According to PET-MAD-S 1.6 (machine-learned potential), beta-cobalt aluminide (+2.25% uniaxial strain parallel to [001]) has a lowest optical-branch frequency at the BZ center (negative for an imaginary mode) of 345.1 1/cm.